Computed values

Ba1 Mg1 O5 Tb2 [Pnma] by r²SCAN -> average volume per atom 14 Å3/atom
Al4 As4 Se1 Zn1 [R3m] by r2SCAN+rVV10 -> E<sub>form</sub> -0.6 eV per atom
Ag2BeSnTe4 [I-42m], (111) surface by r2SCAN+rVV10 -> E<sub>surf</sub> 0.4 J m⁻²
Co1 Sc1 Sn1(101) surface [Pnma] by r²SCAN -> WF 3.8 eV
C8 N32 Si15 V1 [P1] by r²SCAN -> average volume per atom 13 Å3/atom
In2 Lu1(010) surface [Cmmm] by r²SCAN (remark: on (010), next to Lu) -> dissociative chemisorption energy of H<sub>2</sub>O with fragments on neighbouring sites at the r²SCAN level -1.57 eV
Ag2 Ge1 Mg1 O4 [I-4] by r²SCAN -> average volume per atom 14 Å3/atom
orthorhombic yttrium nickelate by r²SCAN -> K<sub>0</sub> 198 GPa
Sc4CoGe8 [Pmm2], (013) surface, no spin by GGA-PBEsol -> E<sub>surf</sub> 1.2 J m⁻²
La4 O13 Si3 Sr1 [P6<sub>3</sub>] by r²SCAN -> magnetization M 0.0 μ_B/atom
C2 N1 Ta4 [R-3m] by r²SCAN -> average volume per atom 12 Å3/atom
double perovskite Sr<sub>2</sub>CaTeO<sub>6</sub>, face: (0 1 1) by a search for surface states (r2SCAN) (remark: may differ on a face or cut of like energy) -> calculated energy range of the band gap covered by surface states 1.53 eV, calculated band gap narrowing due to occupied surface states 0.25 eV, calculated intrusion of empty surface bands into the bulk gap 1.28 eV